Simulation summary

PET-OMat-S (machine-learned potential) run on CuLi2I3 (space group P-3m1) finished: cell volume per atom = 25.8 Å³ per atom